Computed values

compound; symmetry; method; density [g/cc]; signed distance to the hull of all other phases (positive above) [meV/atom]; crystal binding energy relative to isolated atoms [eV/atom]; lab value
cubic silicon tetrafluoride (SiF₄); I-43m; r2SCAN+rVV10; 2.40; -3327; 5.07; density 2.12 g/cm³ (cubic)
zinc selenide (ZnSe); -; r2SCAN; 5.27; -527; 2.85; density 5.26 g/cm³ (cubic), cohesive energy 2.58 eV per atom (printed per chemical bond, four bonds per atom pair)
monoclinic SrLaCuMnO₆; Cm; r2SCAN; 6.46; 42; 5.40; -